{"formula": "α-boron oxide", "sg": "P3121", "xc": "optB88-vdW//rev-vdW-DF2", "remark": "not checked against measurements; has imaginary modes", "harmonic-phonon reaction enthalpy for formation from α-boron and O2 gas (298 K, 1 bar) [eV per atom]": -2.526}
{"formula": "NbBr5 (niobium pentabromide)", "sg": "Pnma", "xc": "optB88-vdW//rev-vdW-DF2", "remark": "not checked against measurements", "ΔfH at T = 298 K, harmonic, referenced to Nb(s) + Br2(g) at p(Br2) = 1 bar [eV per atom]": -1.202}
{"formula": "NiF3 (nickel trifluoride)", "sg": "R-3", "xc": "r2SCAN+rVV10//rev-vdW-DF2", "remark": "not checked against measurements; open d shells are described poorly without a U", "ΔfH at T = 298 K, harmonic, referenced to Ni(s) + F2(g) at p(F2) = 1 bar [eV per atom]": -1.978}
{"formula": "β-Si3N4", "sg": "P63/m", "xc": "rev-vdW-DF2", "remark": "not checked against measurements; has imaginary modes", "ΔfH at T = 298 K, harmonic, referenced to Si(s) + N2(g) at p(N2) = 1 bar [eV per atom]": -1.164}
{"formula": "Ni5P2", "sg": "P63cm", "xc": "RPBE//rev-vdW-DF2", "remark": "not checked against measurements; has imaginary modes", "formation enthalpy at 298 K including harmonic vibrational contributions, with solid Ni and black phosphorus as reference states [eV per atom]": -0.436}
{"formula": "Pd7P3", "sg": "R-3", "xc": "RPBE//rev-vdW-DF2", "remark": "not checked against measurements; counts from a falsely ferromagnetic state of an element", "formation enthalpy at 298 K including harmonic vibrational contributions, with solid Pd and black phosphorus as reference states [eV per atom]": -0.477}
{"formula": "NiB (nickel monoboride)", "sg": "Cmcm", "xc": "optB88-vdW//rev-vdW-DF2", "remark": "not checked against measurements", "enthalpy of formation at 298 K (harmonic approximation) [eV per atom]": -0.204}
{"formula": "C16 copper dialuminide", "xc": "rev-vdW-DF2", "enthalpy of formation at 298 K (harmonic approximation) [eV per atom]": -0.166}